Computed values

amorphous InGaZnO_x (In/Ga/Zn molar ratio 2/1/1), O atom (neighbours Ga at 1.88 Å (which has 2 O), Zn at 2.04 Å (4 O), Zn at 2.19 Å (5 O), In at 2.29 Å (6 O); 3.13 Å from the defect) at an O vacancy holding one H (charge 0; as H on metal; the missing O was bonded to 1 In, 1 Ga and 1 Zn; nearest metals Zn at 2.0 Å, Ga at 2.2 Å, In at 2.2 Å, Ga at 3.0 Å and Zn at 3.5 Å) | LAK on r2SCAN geometries (remark: not checked against measurements; a learned potential made the glass; the structure isn't a minimum in HSE06; it may ionize in a larger cell; this form is never the stable one in HSE06) | ¹⁷O isotropic hyperfine coupling constant -79.0 MHz | smallest-magnitude ¹⁷O A-tensor principal component -61.0 MHz | principal ¹⁷O HFCC (middle in magnitude) -62.0 MHz | largest-magnitude principal value of the ¹⁷O hyperfine tensor -115 MHz
a-InGaZnO4 (cooling rate 270 K/ps), O atom (neighbours Ga at 1.89 Å (which has 4 O), In at 2.22 Å (5 O), In at 2.22 Å (6 O), In at 2.27 Å (5 O); 2.71 Å from the defect) at an O vacancy (charge +1; the missing O was bonded to 2 In and 2 Zn; nearest metals Zn at 1.8 Å, In at 2.0 Å, Zn at 2.1 Å, In at 2.4 Å and Ga at 3.4 Å) | HSE06 on r2SCAN geometries (remark: not checked against measurements; a learned potential made the glass; it may ionize in a larger cell; this form is never the stable one in HSE06) | ¹⁷O isotropic hyperfine coupling constant -69.7 MHz | smallest-magnitude ¹⁷O A-tensor principal component -61.6 MHz | principal ¹⁷O HFCC (middle in magnitude) -62.2 MHz | largest-magnitude principal value of the ¹⁷O hyperfine tensor -85.4 MHz
amorphous In-Ga-Zn oxide (In:Ga:Zn = 2:1:3), O atom (neighbours Ga at 1.83 Å (which has 4 O), Zn at 1.95 Å (4 O), In at 2.10 Å (6 O); H at 2.20 Å; 2.2 Å from the defect) at interstitial H (charge 0; as H on metal; nearest metals Zn at 1.8 Å, Zn at 1.9 Å, Zn at 2.6 Å, Ga at 2.6 Å and Zn at 3.0 Å) | r2SCAN meta-GGA (remark: a learned potential made the glass; the structure isn't a minimum in HSE06; this form is never the stable one in HSE06) | ¹⁷O isotropic hyperfine coupling constant -24.8 MHz | smallest-magnitude ¹⁷O A-tensor principal component -6.9 MHz | principal ¹⁷O HFCC (middle in magnitude) -7.0 MHz | largest-magnitude principal value of the ¹⁷O hyperfine tensor -60.5 MHz
non-crystalline In-Zn oxide of metal composition In:Zn = 2:1, O atom (neighbours In at 2.09 Å (which has 5 O), In at 2.16 Å (4 O), In at 2.19 Å (5 O), In at 2.24 Å (6 O); 3.03 Å from the defect) at an O vacancy (charge +1; the missing O was bonded to 1 In and 2 Zn; nearest metals Zn at 1.8 Å, In at 2.1 Å, Zn at 2.5 Å, In at 3.5 Å and In at 3.5 Å) | r2SCAN meta-GGA (remark: not checked against measurements; a learned potential made the glass; this form is never the stable one in HSE06) | ¹⁷O isotropic hyperfine coupling constant -42.3 MHz | smallest-magnitude ¹⁷O A-tensor principal component -25.9 MHz | principal ¹⁷O HFCC (middle in magnitude) -26.0 MHz | largest-magnitude principal value of the ¹⁷O hyperfine tensor -75.0 MHz
amorphous InGaZnO_x (In/Ga/Zn molar ratio 1/3/2), O atom (neighbours Ga at 1.83 Å (which has 4 O), Zn at 1.97 Å (3 O), In at 2.12 Å (5 O); H at 2.08 Å; 2.08 Å from the defect) at an O vacancy holding two H (charge +1; as two H on metals; the missing O was bonded to 1 In, 1 Ga and 2 Zn; nearest metals Ga at 1.7 Å, Zn at 1.9 Å, Zn at 2.3 Å, In at 2.8 Å and Zn at 3.5 Å) | LAK on r2SCAN geometries (remark: a learned potential made the glass; this form is never the stable one in HSE06) | ¹⁷O isotropic hyperfine coupling constant -116 MHz | smallest-magnitude ¹⁷O A-tensor principal component -81.0 MHz | principal ¹⁷O HFCC (middle in magnitude) -81.0 MHz | largest-magnitude principal value of the ¹⁷O hyperfine tensor -184 MHz
amorphous Ga2O3, O atom (neighbours Ga at 1.88 Å (which has 4 O), Ga at 1.89 Å (4 O), Ga at 2.09 Å (4 O); 2.35 Å from the defect) at an O vacancy holding one H (charge 0; as H on metal; the missing O was bonded to 3 Ga; nearest metals Ga at 1.8 Å, Ga at 1.8 Å, Ga at 2.5 Å, Ga at 3.1 Å and Ga at 3.4 Å) | HSE06 on r2SCAN geometries (remark: not checked against measurements; a learned potential made the glass; this form is never the stable one in HSE06) | ¹⁷O isotropic hyperfine coupling constant -83.0 MHz | smallest-magnitude ¹⁷O A-tensor principal component -73.0 MHz | principal ¹⁷O HFCC (middle in magnitude) -74.0 MHz | largest-magnitude principal value of the ¹⁷O hyperfine tensor -102 MHz
amorphous InGaZnO_x (In/Ga/Zn molar ratio 1/1/2), O atom (neighbours Zn at 1.97 Å (which has 3 O), Zn at 2.03 Å (4 O), In at 2.17 Å (5 O), In at 2.43 Å (4 O); 3.01 Å from the defect) at an O vacancy (charge +1; the missing O was bonded to 1 In and 2 Zn; nearest metals Zn at 1.9 Å, In at 2.0 Å, Zn at 2.4 Å, Zn at 2.8 Å and In at 3.4 Å) | LAK on r2SCAN geometries (remark: not checked against measurements; a learned potential made the glass; this form is never the stable one in HSE06) | ¹⁷O isotropic hyperfine coupling constant -76.0 MHz | smallest-magnitude ¹⁷O A-tensor principal component -64.0 MHz | principal ¹⁷O HFCC (middle in magnitude) -65.0 MHz | largest-magnitude principal value of the ¹⁷O hyperfine tensor -100 MHz
amorphous InGaZnO_x (In/Ga/Zn molar ratio 3/1/1), O atom (neighbours In at 2.04 Å (which has 4 O), In at 2.20 Å (5 O), In at 2.36 Å (5 O), In at 2.47 Å (6 O); 2.14 Å from the defect) at an O vacancy (charge +1; the missing O was bonded to 2 In and 1 Ga; nearest metals In at 1.7 Å, Ga at 2.0 Å, In at 2.3 Å, In at 3.0 Å and In at 3.4 Å) | r2SCAN meta-GGA (remark: not checked against measurements; a learned potential made the glass; it may ionize in a larger cell; this form is never the stable one in HSE06) | ¹⁷O isotropic hyperfine coupling constant -65.2 MHz | smallest-magnitude ¹⁷O A-tensor principal component -56.7 MHz | principal ¹⁷O HFCC (middle in magnitude) -57.0 MHz | largest-magnitude principal value of the ¹⁷O hyperfine tensor -81.9 MHz